With PBEsol, we obtain for substitutional silver on the indium site in orthorhombic ZrZnInAl (Pmmm, orthorhombic) (1/8 substitution) an energy of substitution of -0.1 eV.

With r2SCAN, we obtain for substitutional tungsten on the magnesium site (site 1 of 2) in orthorhombic Mg$_3$V$_2$O$_8$ (Cmce, orthorhombic) (1/6 substitution) an energy of substitution of 4.5 eV.